DFT results

compound & case & functional & remark & result \\
\hline
gas-phase reaction Hf(NMe2)3(OSiMe3) → Hf(NMe2)3 + OSiMe3 & - & PBE0-D3(BJ) & not checked against measurements & bond-breaking enthalpy at 298 K 566.6 kJ/mol; reaction entropy at 298 K and 1 bar 178 J/(mol K) \\
gas-phase reaction SnMe3(OEt) → SnMe2(OEt) + Me & - & PBE0-D3(BJ) & - & bond-breaking enthalpy at 298 K 278.1 kJ/mol; reaction entropy at 298 K and 1 bar 157 J/(mol K) \\
gas-phase reaction In(OtBu) → In + OtBu & - & ωB97M-V//PBE0-D3(BJ) & not checked against measurements; spin-orbit coupling is treated only roughly & bond-breaking enthalpy at 298 K 336.4 kJ/mol; ΔG (298 K, 1 bar) 302 kJ/mol; ΔG (500 K, 1 bar) 277 kJ/mol; ΔG (700 K, 1 bar) 251 kJ/mol \\
the gas-phase reaction Ru(iPr-amd)3 → Ru(iPr-amd)2 + iPr-amd & iPr-amd: N,N'-diisopropylacetamidinato & r²SCAN-D4//PBE0-D3(BJ) & not checked against measurements & bond-breaking enthalpy at 298 K 298.8 kJ/mol \\
gas-phase reaction NH2Br → NHBr + H & - & PBE0-D3(BJ) & not checked against measurements & bond-breaking enthalpy at 298 K 375.8 kJ/mol; reaction entropy at 298 K and 1 bar 115 J/(mol K) \\
gas-phase reaction Te(SiH3)2 → Te(SiH3) + SiH3 & - & ωB97M(2)//PBE0-D3(BJ) & spin-orbit coupling is treated only roughly & bond-breaking enthalpy at 298 K 269.1 kJ/mol \\
gas-phase reaction GeCl4(PH3) → GeCl4 + PH3 & - & PBE0-D3(BJ) & not checked against measurements; a ligand is only loosely held & bond-breaking enthalpy at 298 K 4.6 kJ/mol; reaction entropy at 298 K and 1 bar 84 J/(mol K) \\
gas-phase reaction Ir(allyl)(cod) → Ir(allyl) + cod & cod: 1,5-cyclooctadiene & ωB97M-V//PBE0-D3(BJ) & not checked against measurements & bond-breaking enthalpy at 298 K 377.7 kJ/mol; ΔG (298 K, 1 bar) 317 kJ/mol; ΔG (500 K, 1 bar) 276 kJ/mol; ΔG (700 K, 1 bar) 236 kJ/mol \\